DFT results

Within MACE-MPA-0 (machine-learned potential), GaAu$_2$RuSc$_4$ (space group R$\bar{3}$m) is found to have a volume of 19 Å³ per atom.
Within GGA-PBEsol, NiPdCo$_2$Fe$_4$ (space group P4mm) (uniaxial [110] strain of -2%) is found to have a volume of 11 Å³ per atom.